DFT results

Se for Si in plane 2 (site 2, with 1 Ti and 4 Si as neighbours) at a contact of amorphous Ti0.50Si0.50 on Si, sample 3
functional: HSE06 + spin-orbit coupling
segregation energy relative to the bulk: -0.744 eV
change in electron Schottky barrier height: -0.00879 eV

Sn at film void site 1 (neighbors Ti ×2, Si ×6) in a-Ti0.50Si0.50/Si contact stack sample #8
functional: r²SCAN (VASP, relaxed, spin orbit: False)
segregation energy relative to the bulk: -0.415 eV
change in electron Schottky barrier height: -0.0212 eV
dopant-induced volume change ΔV: 11.6 Å^3

B for Si in plane 3 (site 2, with 4 Si as neighbours) at a contact of amorphous Ti0.50Si0.50 on Si, sample 10
functional: PET-MAD (a learned potential, unrelaxed)
segregation energy relative to the bulk: 0.00293 eV

Se_Si at the a-Ti0.50(Si,Ge)0.50/Si0.5Ge0.5 contact (sample 6, plane 1, site 3, nearest neighbours: 4 Ti, 2 Si)
functional: PET-MAD (a learned potential, unrelaxed)
segregation energy relative to the bulk: -2.43 eV

As_Si in the film at the a-Ti0.50(Si,Ge)0.50/Si0.5Ge0.5 interface (sample 11, site 2, coordination: 2 Ge, 2 Si)
functional: PET-MAD (a learned potential, unrelaxed)
segregation energy relative to the bulk: -0.436 eV

As for Si in plane 1 (site 3, with 4 Ti and 2 Si as neighbours) at a contact of amorphous Ti0.50Si0.50 on Si, sample 7
functional: r²SCAN (VASP, relaxed)
segregation energy relative to the bulk: -1.19 eV
change in electron Schottky barrier height: -0.0443 eV
dopant-induced volume change ΔV: 3.12 Å^3

B substituting for Ge in plane 4 (site 4, 1 Ge and 3 Si neighbors) at the a-Ti0.33(Si,Ge)0.67/Si0.5Ge0.5 interface, sample 2
functional: r²SCAN (VASP, relaxed)
segregation energy relative to the bulk: 0.373 eV
change in electron Schottky barrier height: 0.647 eV
dopant-induced volume change ΔV: -13.2 Å^3

substitutional Ga on Ge site 6 (1 Ti, 4 Ge and 1 Si neighbors) in the amorphous Ti0.50(Si,Ge)0.50 contact film on Si0.5Ge0.5 (sample 11)
functional: r²SCAN (VASP, unrelaxed)
segregation energy relative to the bulk: -0.397 eV
change in electron Schottky barrier height: 0.0907 eV

wide sample 3 of the S-doped a-Ti0.50(Si,Ge)0.50/Si0.5Ge0.5 junction (dopant in place of Ge at film site 8, 4 Ti + 2 Ge coordination)
functional: HSE06 + spin-orbit coupling
segregation energy relative to the bulk: -3.46 eV
change in electron Schottky barrier height: -0.0186 eV

Sb substituting for Ge in plane 3 (site 4, 2 Ge and 2 Si neighbors) at the a-Ti0.33(Si,Ge)0.67/Si0.5Ge0.5 interface, sample 1
functional: r²SCAN (VASP, relaxed, spin orbit: False)
segregation energy relative to the bulk: -0.534 eV
change in electron Schottky barrier height: -0.841 eV
dopant-induced volume change ΔV: 7.58 Å^3

Ga substituting for Si in plane 5 (site 1, 4 Si neighbors) at the a-Ti0.50Si0.50/Si interface, sample 7
functional: HSE06 + spin-orbit coupling
segregation energy relative to the bulk: -0.528 eV
change in electron Schottky barrier height: 0.995 eV

antimony atom replacing germanium at site 4 (atomic plane 3, 4 Si in the first coordination shell) in sample 2 of the junction between Si0.5Ge0.5 and amorphous Ni0.50(Si,Ge)0.50
functional: HSE06 + spin-orbit coupling
segregation energy relative to the bulk: -0.834 eV
change in electron Schottky barrier height: -0.609 eV

Si-site In at the junction of amorphous Co0.50Si0.50 with Si (sample no. 1, layer 1, site no. 2, local environment: 3 Co, 4 Si)
functional: PET-MAD (a learned potential, unrelaxed)
segregation energy relative to the bulk: 0.386 eV

P substituting for Si in plane 4 (site 1, 4 Si neighbors) at the a-Zr0.50Si0.50/Si interface, sample 2
functional: PET-MAD (a learned potential, unrelaxed)
segregation energy relative to the bulk: -0.0893 eV

Sn impurity occupying Si site 7 in the amorphous Ni0.50Si0.50 contact film on Si (sample 2, neighbouring atoms: 6 Ni and 2 Si)
functional: PET-MAD (a learned potential, unrelaxed)
segregation energy relative to the bulk: 1.41 eV

substitutional In on Si site 3 (3 Ni, 2 Ge and 1 Si neighbors) in plane 1 of the amorphous Ni0.50(Si,Ge)0.50/Si0.5Ge0.5 interface (sample 3)
functional: r²SCAN (VASP, relaxed)
segregation energy relative to the bulk: -0.769 eV
change in electron Schottky barrier height: -0.00298 eV
dopant-induced volume change ΔV: 7.60 Å^3